DFT results

1. MnCo2Pt9 (P4/mmm, No. 123): LDA+SOC magnetic moment 0.76 μ_B/atom
2. SrFeAlSe4 (P4/nbm, No. 125), at 3 GPa: DFT-HSE06 magnetic moment 0.71 μ_B/atom
3. UPdIn (P-62m, No. 189): DFT-r2SCAN magnetic moment 0.87 μ_B/atom; vs measured: saturation moment per atom = 0.1 μB (ZrNiAl type, single crystal, square-up +-++- structure below 8.5 K, neutron diffraction)
4. C14H22CuN4 (P-1, No. 2), at 0.5 GPa: PBEsol+SOC magnetic moment 0.02 μ_B/atom
5. AmO2 (Fm-3m): WC magnetic moment 1.67 μ_B/atom
6. Ta3Cr3C2N4 (P3m1, No. 156): DFT-r2SCAN magnetic moment 0.60 μ_B/atom
7. RbCrI3 (C2/m, No. 12), ferromagnetic order: DFT-HSE06 magnetic moment 0.80 μ_B/atom
8. Eu4Sb2O (I4/mmm, No. 139), (001) plane strained biaxially by +2.4%, remaining dimensions unchanged: DFT-PBEsol magnetic moment 4.00 μ_B/atom
9. Mg5FeS6 (C2/m, No. 12): optB88-vdW magnetic moment 0.33 μ_B/atom
10. FePdAs (P4/nmm, No. 129), at the lattice parameters of FePdP: r²SCAN-L magnetic moment 0.33 μ_B/atom
11. MnO (Cm, No. 8), at 8 GPa: PBEsol+SOC magnetic moment 0.00 μ_B/atom
12. NbMn2Ga (Fm-3m), spins alternating (111) planes: MVS magnetic moment 0.00 μ_B/atom
13. Ni4Co2AuIn3 (Pm, No. 6), +1.5% (001) biaxial strain: DFT-PBEsol magnetic moment 0.40 μ_B/atom
14. Cs2UI6 (P-3m1): M06-SX magnetic moment 0.22 μ_B/atom
15. MoFe7 (P-6m2, No. 187): AM05 magnetic moment 0.10 μ_B/atom
16. Ca2CuF8 (C2/m, No. 12), +2% (010) biaxial strain: DFT-HSE06 magnetic moment 0.09 μ_B/atom
17. Co3PtCu (R3m, No. 160), at 10 GPa: DFT-PBEsol magnetic moment 1.05 μ_B/atom
18. Ti2Cr2CN3 (Cmm2), +1.5% uniaxial strain along [001], other dimensions held: DFT-r2SCAN magnetic moment 0.00 μ_B/atom
19. Ti4CoHg (P4/mmm): DFT (LDA) magnetic moment 0.00 μ_B/atom
20. Ti3NbRu3Co (P4mm, No. 99): DFT-HSE06 magnetic moment 0.24 μ_B/atom
21. beta-O (R-3m), +1% biaxial strain in the (0001) plane: DFT-r2SCAN magnetic moment 1.00 μ_B/atom
22. Y8Fe (P-62m): DFT (LDA) magnetic moment 0.08 μ_B/atom
23. CoPt2Cu (P4/mmm, No. 123): DFT-r2SCAN magnetic moment 0.65 μ_B/atom
24. Mn23C6 (Fm-3m, No. 225), at 6 GPa: DFT-r2SCAN (remark: doubtful) magnetic moment 0.81 μ_B/atom